DFT results

HSE06 run on Rh5Zn4Si (110) (No. 123), t_film = 6.2 Å (remark: doubtful: it includes the strain energy of another functional's geometry) finished: E_surf = 1.84 J m⁻²
BLYP run on Ti3Ir2NiIn2Al (Amm2), (010) surface, 19.0 Å film (remark: doubtful: it includes the strain energy of another functional's geometry) finished: E_surf = 1.10 J m⁻²
LDA run on Ge5SSe3Te (11-20) (No. 160), t_film = 4.0 Å (remark: doubtful: it includes the strain energy of another functional's geometry) finished: E_surf = 0.36 J m⁻²
HSE06 run on Zr2Ni2In (110) (No. 65), t_film = 11.3 Å (remark: doubtful: it includes the strain energy of another functional's geometry) finished: E_surf = 2.01 J m⁻²
EAM (force field) run on PtCuAl3 (P3m1), (11-20) surface, 4.2 Å film finished: E_surf = 1.14 J m⁻²
LDA run on RbAuSeS2 (100) (No. 15), t_film = 12.1 Å (remark: doubtful: it includes the strain energy of another functional's geometry) finished: E_surf = 0.17 J m⁻²
HSE12s run on Mg4MnPd5 (P4/mmm), (110) surface, 4.3 Å film (remark: not the ground state; doubtful: it includes the strain energy of another functional's geometry) finished: E_surf = 1.12 J m⁻²
SevenNet-l3i5 (machine-learned potential) run on RbTlI2 (R-3m), (10-10) surface, 4.3 Å film finished: E_surf = 0.11 J m⁻²
MACE-MPA-0 (machine-learned potential) run on La2Pd2Te (100) (No. 127), t_film = 7.8 Å finished: E_surf = 0.69 J m⁻²
r2SCAN+D3(BJ)-ATM run on YTaN2O (100) (No. 62), t_film = 5.7 Å finished: E_surf = 1.71 J m⁻²
PET-OMat-S (machine-learned potential) run on AgCuAu2Sn2 (Cmme), (110) surface, 10.6 Å film finished: E_surf = 0.54 J m⁻²
PET-MAD-S 1.6 (machine-learned potential) run on BaAuGa2 (001) (No. 63), t_film = 3.6 Å finished: E_surf = 0.82 J m⁻²
HISS+SOC run on Ta4ZnGaC2 (11-20) (No. 187), t_film = 6.2 Å (remark: doubtful: it includes the strain energy of another functional's geometry) finished: E_surf = 2.91 J m⁻²
MACE-MPA-0 (machine-learned potential) run on GaAlPSb (010) (No. 8), t_film = 6.1 Å finished: E_surf = 0.46 J m⁻²
PBEsol run on Sr4PbS5 (110) (No. 87), t_film = 13.3 Å finished: E_surf = 0.69 J m⁻²
HSE06 run on Zr2TiRh3 (001) (No. 71), t_film = 21.9 Å (remark: doubtful: it includes the strain energy of another functional's geometry) finished: E_surf = 1.63 J m⁻²
PET-OMat-S (machine-learned potential) run on ZrNbNiSi2 (001) (No. 12), t_film = 8.2 Å finished: E_surf = 1.94 J m⁻²
HSE12 run on MnCo4 (110) (No. 87), t_film = 3.9 Å (remark: doubtful: it includes the strain energy of another functional's geometry) finished: E_surf = 1.86 J m⁻²
HISS run on TaW2MoP4 (P-6m2), (11-20) surface, 8.1 Å film (remark: doubtful: it includes the strain energy of another functional's geometry) finished: E_surf = 2.89 J m⁻²
mBEEF run on Ga6P5Sb (010) (No. 8), t_film = 17.6 Å (remark: doubtful: it includes the strain energy of another functional's geometry) finished: E_surf = 0.86 J m⁻²
PBEsol run on Ca2Pb (100) (No. 62), t_film = 18.4 Å finished: E_surf = 0.67 J m⁻²
r2SCAN+SOC run on Pt2AuZn3 (P4/mmm), (110) surface, 4.0 Å film (remark: doubtful: it includes the strain energy of another functional's geometry) finished: E_surf = 1.51 J m⁻²
HSE06 run on YNi2Ga (10-10) (No. 166), t_film = 11.8 Å (remark: doubtful: it includes the strain energy of another functional's geometry) finished: E_surf = 1.65 J m⁻²
LDA run on TaMnRuGa (110) (No. 216), t_film = 8.5 Å (remark: doubtful: it includes the strain energy of another functional's geometry) finished: E_surf = 2.63 J m⁻²